Simulation summary

1. Ru3NiIr12 [Immm, orthorhombic]: PBEsol volume per atom 13.7 Å³ per atom
2. PbCaBa [Pnma, orthorhombic], (001)-oriented surface, 9.6 Å thick film: PBEsol surface energy per unit area 0.57 J/m²
3. Au (gold) [R-3m, rhombohedral], (0001)-oriented surface, 21.4 Å thick film: rev-vdW-DF2 D(E) averaged from about 0.2 eV below to about 0.2 eV above E_F 0.315 states/eV per atom
4. Ag5Pd2 [C2/c, monoclinic], (001)-oriented surface, 7.3 Å thick film: r²SCAN surface energy per unit area 1.31 J/m²
5. AlY3 [Pm-3m, cubic], (111)-oriented surface, 10.9 Å thick film: HSE12s (remark: doubtful: it includes the strain energy of another functional's geometry) surface energy per unit area 1.01 J/m²
6. CdMg2S2Se [Cmc21, orthorhombic]: SCAN0 R at 589 nm 12.05 %, refractive index at a wavelength of 589 nm 2.063, extinction coefficient κ (λ = 589 nm) 0.000, refractive index at a wavelength of 193 nm 2.560, extinction coefficient κ (λ = 193 nm) 0.864
7. Zr8C3N4O [R-3m], B substituting for C, 1 in 6: r²SCAN unit-cell edge length a 6.577 angstrom, c-axis length 16.06 angstrom, average distance from the impurity site to the 6 nearest atoms 2.330 angstrom, change in average atomic volume 0.699 %
8. NiTiSi4 [C2/m, monoclinic], neutral Ni(Si) (next to 3 Si and 4 Ti), 36-site supercell: HSEsol D(E) averaged from about 0.4 eV below to about 0.4 eV above E_F 0.286 states/eV per atom
9. Nb2RhAu2 [Immm], neutral Nb-on-Rh antisite, 35-atom cell: HSE06 D(E) averaged from about 0.4 eV below to about 0.4 eV above E_F 0.605 states/eV per atom
10. C15 Pt2Pu, neutral V(Pu), 24-atom cell, Pt-rich growth conditions: MACE-MPA-0 (machine-learned potential) E_f -0.41 eV
11. Ni9Mn2Sb [P4/mmm, tetragonal], neutral V(Ni) (site 3 of 4), 48-atom cell, μ_i = μ_i(pure element): GAM (remark: doubtful: it includes the strain energy of another functional's geometry) E_f 2.39 eV
12. ZnLiRuZr3 [I4/mmm, tetragonal]: PBEsol D(E) averaged from about 0.4 eV below to about 0.4 eV above E_F 0.747 states/eV per atom, polycrystalline shear modulus in the Voigt-Reuss-Hill approximation 48.95 GPa, E_VRH 128.6 GPa, maximum phonon frequency at Γ (simulation cell) 408.4 1/cm, energy relative to the composition-weighted average of Zr3RuZn2 and Zr3RuLi2 in their P4/mmm forms -39.62 meV per atom, Hill-averaged Poisson ratio 0.313
13. Rb2OsF2Cl4 [C2/m], neutral F interstitial, 36-atom cell: B3LYP calculated largest spacing between adjacent energy levels near the Fermi level 0.920 eV, calculated ε(lowest unoccupied) − ε(highest occupied) 0.478 eV, net spin magnetization integrated over the cell 9 μ_B, largest atomic spin magnetic moment 1.380 μ_B
14. Nb4Rh [R-3m], (11-20) surface, 9.1 Å film: rev-vdW-DF2 calculated band gap 0.00 eV
15. VTi6Sb2 [P-62m, hexagonal], neutral Vac(Sb), 27-site supercell: HSEsol D(E) averaged from about 0.4 eV below to about 0.4 eV above E_F 0.737 states/eV per atom
16. AlAg2Mn2S6 [C2/m, monoclinic], (010)-oriented surface, 10.1 Å thick film: PBEsol D(E) averaged from about 0.2 eV below to about 0.2 eV above E_F 0.474 states/eV per atom, spin polarization near the Fermi level -16.17 %, largest atomic spin magnetic moment 3.074 μ_B